According to HSE06 hybrid DFT, a neutral Zr interstitial in HfZr3 (Pmm2) (32-atom cell, Zr-rich) (remark: doubtful: it includes the strain energy of another functional's geometry) has a defect formation enthalpy ΔH_f of 3.53 eV. At the AM05 level, the neutral Hf vacancy (site 1 of 2) in C4Hf2ScTa (P2/m, #10) (32-atom cell) shows a density of electronic states g(E) within roughly 0.4 eV on either side of the Fermi level of 0.281 states/eV per atom. At the rVV10 level, half-Heusler GeNiTi (F-43m, #216) shows an average electron effective mass of 0.92 m₀. At the PBEsol+DMFT level, Co2Sb2Sr (I4/mmm, #139) shows a highest long-lived on-site d-electron moment in the paramagnetic (PM) phase of 0.514 μB, a largest instantaneous d-shell moment m_inst of 1.434 μB and a m*/m_band of 1.881. According to HSE06 hybrid DFT, Zr substituting for Ba (9-fold site) in Ba2CaAu (P4mm) (1 in 16) has a density of electronic states g(E) within roughly 0.4 eV on either side of the Fermi level of 0.832 states/eV per atom. According to HSE12, Au4InSn3Sr2 (P-4m2, #115) has a density of electronic states g(E) within roughly 0.4 eV on either side of the Fermi level of 0.323 states/eV per atom. According to r2SCAN+SOC, a Ge-for-In substitution (next to 2 Ir) in BaIn4Ir (Pmma, #51) (1 in 16) (remark: doubtful: it includes the strain energy of another functional's geometry) has a substitution energy E_sub of 0.07 eV. According to r2SCAN meta-GGA, AlMo4NiRh2 (P4/mmm, #123) has a unit-cell edge length a of 2.692 Å, a lattice parameter c of 7.882 Å, a calculated density of 9.813 g/cm³, a ⟨d_NN⟩ of 2.692 Å, an average nearest-neighbor distance around Al (CN = 12) of 2.726 Å and an average nearest-neighbor distance around Ni (CN = 12) of 2.726 Å. According to HSE06 hybrid DFT, the neutral F vacancy (site 2 of 3) in cesium tin fluoride (CsSnF3) (Pnma, #62) (40-atom cell) has a calculated widest gap in the density of states around E_F of 2.176 eV, a calculated electronic gap between occupied and empty levels of 1.659 eV, a cell spin magnetic moment of 1 μB and a largest on-site spin moment of 0.104 μB. At the r2SCAN meta-GGA level, GaGe2Hf3Ir3 (P-62m, #189) shows a formation energy per atom of -0.92 eV atom⁻¹. According to r2SCAN meta-GGA, AgMgPd2 (P4/mmm, #123) (remark: doubtful: the average over energy may be far from the value at the Fermi level itself, and can even change the other way) has a density of electronic states g(E) within roughly 0.4 eV on either side of the Fermi level of 0.305 states/eV per atom. At the r2SCAN meta-GGA level, a (001)-oriented surface of Ge6TaZr2 (C222, #21) (20.8 Å film) shows a work function φ of 3.66 eV. At the PET-OMat-S (machine-learned potential) level, Mo2NbSe4Te4Ti (Pm, #6) (remark: doubtful: it includes the strain energy of another functional's geometry) shows a formation energy per atom of -0.57 eV atom⁻¹. At the r2SCAN meta-GGA level, Ge3Si3N8 (Cc) shows a formation energy per atom of -0.71 eV atom⁻¹. At the HSE06 hybrid DFT level, Al2Ir3Rh3 (Pmmm, #47) shows a calculated band gap E_g of 0.00 eV. At the DFT (PBEsol) level, a (010)-oriented surface of F6LuRb3 (C2/m, #12) (9.9 Å film) shows a calculated band gap E_g of 4.71 eV. At the DFT (PBEsol) level, Hf2Zr7TiZn10 (I4mm) shows a volume per atom of 17.5 Å³/atom. According to r2SCANh, PdSe3Si (C2/m, #12) has an energy at which optical absorption first reaches 10 per micrometre of 2.356 eV, an optical reflectance for 589 nm light of 30.95 %, a refractive index at 589 nm of 3.506, an extinction coefficient at 589 nm of 0.086, a refractive index at 193 nm of 2.251 and an extinction coefficient at 193 nm of 1.825. At the HSE06 hybrid DFT level, a film, in (100) orientation, of Al2HfTa2 (about 11 Å thick (on the ordered crystal's own axes)) shows a calculated band gap E_g of 0.00 eV. At the r2SCAN meta-GGA level, a Ge-for-Si substitution (next to 1 Ni, 1 Si and 7 Zr) in NiSi3Zr3 (C2/m, #12) (16.7% Ge) shows a unit-cell edge length a of 9.886 Å, a b lattice parameter of 3.860 Å, a lattice parameter c of 13.00 Å, an average distance from the dopant site to its 9 nearest neighbors of 2.733 Å and a relative change in mean atomic volume of 0.859 %. According to r2SCAN+rVV10, Ru substituting for Fe in FeCo4 (P-3m1) (25% Ru) has a density of electronic states g(E) within roughly 0.4 eV on either side of the Fermi level of 0.787 states/eV per atom, a spin polarization near the Fermi level of -58.34 %, a cell spin magnetic moment of 36.2 μB and a largest on-site spin moment of 2.851 μB. According to DFT (PBEsol), a neutral Ge-on-Sn antisite (site 1 of 2) in Sn2Si6C7Ge (Cm) (32-atom cell, from the pure elements) has a defect formation enthalpy ΔH_f of -1.04 eV. According to HSEsol, a (110)-oriented surface of Al5Co4Ni (P4/mmm, #123) (8.0 Å film) (remark: doubtful: it includes the strain energy of another functional's geometry) has a γ_surf of 2.48 J/m². According to r2SCAN+D4, a Sb-for-Se substitution (site 1 of 3) in Cd7Se3Te4 (R3m, #160) (1 in 9) (remark: doubtful: the moment doesn't fit the electron count, so bands are partly filled on this k-mesh) has a cell spin magnetic moment of 0.556 μB and a largest on-site spin moment of 0.124 μB.